AgBi2S3Cl in P21/m
functional: r2SCAN
band centre from the valence band top (filled shells, S 3p): -2.67 eV
electrons per atom (filled shells, Cl 3p): 5.5
band centre from the valence band top (filled shells, Cl 3p): -3.03 eV

ordered PtSb0.75As0.25 in P-6m2
functional: r2SCAN
interband ε2 (3 eV): 8.4
interband ε2 (5 eV): 8.4

intermetallic Y2Au4Al3 in Cmce
functional: r2SCAN
unscreened plasma energy of free electrons: 3.27 eV
least unscreened plasma energy over polarisations: 2.42 eV
lowest plasmon: 13.21 eV
plasmonic quality −ε1/ε2 at 633 nm: 0.65
sunlight absorbed by an opaque piece: 35 %
daylight through a 10 nm film: 31 %

Sr2RhH7 (strontium rhodium hydride) in C2/c
functional: r2SCAN
energy above hull: 0.0 meV/atom
cohesive energy: 3.16 eV/atom
density: 3.93 g/cm³